DFT results

According to MACE-MPA-0 (machine-learned potential), LaLuAl$_2$O$_6$ (space group No. 121) (under biaxial strain of +3% in the (001) plane, other dimensions fixed) has a ΔE vs. the undeformed cell of 22.40 meV/atom and an avg. in-plane stress (+ = tension) of 10.45 GPa.
According to PET-OMAD-S (machine-learned potential), delafossite PdCoO$_2$ (space group No. 166) (uniaxially strained by -1.2% along [11$\bar{2}$0]) has a ΔE vs. the undeformed cell of 1.181 meV/atom and a uniaxial stress σ (positive in tension) of -3.132 GPa.
According to MACE-MPA-0 (machine-learned potential), MgCdSiGeO$_6$ (space group No. 146) (under biaxial strain of +2.25% in the (0001) plane, other dimensions fixed) has a ΔE vs. the undeformed cell of 15.16 meV/atom and an avg. in-plane stress (+ = tension) of 9.964 GPa.
At the GFN1-xTB (tight binding) level, InGaN$_2$ (space group No. 26) (uniaxially strained by +1.5% along [010]) shows a ΔE vs. the undeformed cell of 1.086 meV/atom and a uniaxial stress σ (positive in tension) of 1.572 GPa.
According to PET-OMat-S (machine-learned potential), Co (space group No. 225) (+2.4% (001) biaxial strain) has a ΔE vs. the undeformed cell of 8.182 meV/atom and an avg. in-plane stress (+ = tension) of 4.644 GPa.
At the PBE level, a 2D form of WMo$_3$SSe$_7$ (biaxial in-plane strain ε = +2%) shows a ΔE vs. the undeformed cell of 10.13 meV/atom and a mean normal membrane stress (tension positive) of 2.573 N/m.
At the Stillinger-Weber (force field) level, a 2D form of WS$_2$ (+2% in-plane uniaxial strain perpendicular to the shortest lattice vector) shows a ΔE vs. the undeformed cell of 4.253 meV/atom and an in-plane uniaxial stress (+ tensile, − compressive) of 2.388 N/m.
According to PET-OMat-S (machine-learned potential), Au$_3$AgIn (space group No. 156) (-1% (0001) biaxial strain) has a ΔE vs. the undeformed cell of 1.411 meV/atom and an avg. in-plane stress (+ = tension) of -1.048 GPa.
According to LDA, monoclinic Sr$_2$ZnWO$_6$ (-2% (001) biaxial strain) (remark: doubtful) has a ΔE vs. the undeformed cell of 6.603 meV/atom.
At the PBEsol level, cubic CsCdCl$_3$ (space group No. 221) (+1% (001) biaxial strain) shows a ΔE vs. the undeformed cell of 0.975 meV/atom and an avg. in-plane stress (+ = tension) of 0.677 GPa.
At the PET-OMat-S (machine-learned potential) level, rock salt TiN (space group No. 225) (-0.75% (110) biaxial strain) shows a ΔE vs. the undeformed cell of 1.722 meV/atom and an avg. in-plane stress (+ = tension) of -3.876 GPa.
According to PBEsol, Fe$_7$Co (space group No. 229) (+2.4% (001) biaxial strain) (remark: doubtful) has a ΔE vs. the undeformed cell of 12.02 meV/atom.
According to PET-MAD-S 1.6 (machine-learned potential), HfTiO$_4$ (space group No. 47) (under biaxial strain of +2% in the (001) plane, other dimensions fixed) has a ΔE vs. the undeformed cell of 17.20 meV/atom and an avg. in-plane stress (+ = tension) of 11.45 GPa.
At the Stillinger-Weber (force field) level, Hg5Se2Te3 (space group R3m) (+3% biaxial strain in the (001) plane, other dimensions held) shows a ΔE vs. the undeformed cell of 17.58 meV/atom and an avg. in-plane stress (+ = tension) of 2.838 GPa.
According to PET-MAD-S 1.6 (machine-learned potential), clinopyroxene MgGeO$_3$ (uniaxially strained by +1.2% along [001]) has a ΔE vs. the undeformed cell of 1.052 meV/atom and a uniaxial stress σ (positive in tension) of 2.610 GPa.
According to PBE, Nb$_3$WO$_8$ (space group No. 12) (uniaxially strained by -1.5% along [010]) has a ΔE vs. the undeformed cell of 2.092 meV/atom and a uniaxial stress σ (positive in tension) of -4.567 GPa.